{"formula": "thermal ALD of NiSi on Ni/Si-terminated NiSi(111) with the dosing sequence CpNi(allyl) → Si₂Cl₆ → H₂", "case": "doses: 10 Pa for 2 s then 100 Pa for 10 s then 100 Pa for 10 s, with 5 s purges", "xc": "a mean-field microkinetic model on r2SCAN+rVV10//rev-vdW-DF2 (worse than guessing on published processes)", "remark": "this model missed its lab check; the model has no sink for the precursor's carbon, so any that stays limits growth; no growth of NiSi, with solid C favoured; that may be false, as this functional puts deposition too far uphill", "net Ni loading per cycle at T = 100 °C [atoms/nm²]": 0.00, "net Si loading per cycle at T = 100 °C [atoms/nm²]": 0.00, "net Ni loading per cycle at T = 200 °C [atoms/nm²]": 0.0068}